DFT results

Ni$_{6}$PtMn$_{2}$ in C2/m by DFT-PBEsol => density of states within about 0.4 eV of the Fermi energy 1.392 states/eV per atom, spin polarization near E$_{F}$ -3.45 %, largest on-site spin moment 3.081 μB
Al$_{4}$Cu$_{2}$Fe in I4/mmm by DFT-PBEsol => density of states within about 0.4 eV of the Fermi energy 0.469 states/eV per atom
La$_{2}$AsSe in P4/mmm by DFT-HSE06 => density of states within about 0.4 eV of the Fermi energy 0.301 states/eV per atom
Nb2Te in P4/nmm, S substituting for Te, 1 in 8 by r²SCAN+SOC => density of states within about 0.4 eV of the Fermi energy 0.590 states/eV per atom